Computed values

compound & space group & case & method & remark & result \\
\hline
CrF$_{6}$FeTl$_{2}$ & I4/mmm & neutral Fe interstitial, calculated in a cell of 30 atoms & HSE & - & calculated largest gap near E$_{F}$ 0.782 eV; calculated E$_{LUMO}$ − E$_{HOMO}$ 0.782 eV; net spin magnetic moment per cell 26 μB; largest single-site spin moment (m$_{max}$) 3.734 μB \\
GaZnZr$_{4}$ & I422 & neutral Zr interstitial, calculated in a cell of 24 atoms & r²SCAN & - & maximum host-atom displacement 0.686 angstrom \\
La$_{2}$Ti$_{2}$O$_{7}$ (lanthanum dititanate) & C2/m & - & GGA-PBEsol & without LO-TO splitting & highest Γ-point phonon frequency 835 1/cm \\
Sc$_{2}$Zn$_{2}$Zr$_{3}$ & R3m & - & SevenNet-l3i5 (machine-learned potential) & - & bulk modulus K 66 GPa \\
Co$_{2}$Ni$_{5}$Pd$_{2}$ & C2/m & (100)-oriented surface, film thickness 15.4 Å & r²SCAN & - & magnetic moment per atom 0.9 μ_B/atom \\
In$_{2}$TaTi$_{3}$ & P4/mmm & - & r2SCAN+SOC & - & calculated bandgap energy 0.0 eV \\
CuNi$_{3}$ & I4/mmm & neutral Ni vacancy defect (site 2 of 3), calculated in a cell of 32 atoms & r²SCAN & - & DOS near E$_{F}$ (about ±0.4 eV) 1.056 states/eV per atom; spin polarization near E$_{F}$ -67.98 %; net spin magnetic moment per cell 13.89 μB; largest single-site spin moment (m$_{max}$) 0.748 μB \\
orthorhombic bismuth iron oxide & - & (100)-oriented surface, film thickness 8.3 Å & GGA-PBEsol & not the ground state; doubtful: the result may have an error that comes from the set-up or the analysis & largest single-site spin moment (m$_{max}$) 2.823 μB \\
Cd$_{2}$HgTe$_{3}$ & Cmc2$_{1}$ & (100)-oriented surface, film thickness 13.8 Å & HSE & - & mean distance to the closest neighbouring atom 2.797 angstrom; film thickness measured between the outermost atomic centers 12.00 angstrom; minimum atomic pair distance r$_{min}$ 2.768 angstrom \\
Hf$_{5}$N$_{4}$O$_{6}$Zr & Cm & - & GGA-PBEsol & - & bulk modulus K 189 GPa \\
Cd$_{2}$Mn$_{3}$O$_{8}$ & C2/m & (110)-oriented surface, film thickness 10.0 Å & GGA-PBEsol & not the ground state & ionisation energy 5.3 eV \\
clinopyroxene cobalt metagermanate & - & (001)-oriented surface, film thickness 4.9 Å & GAM & - & conduction band minimum below the vacuum level 5.0 eV \\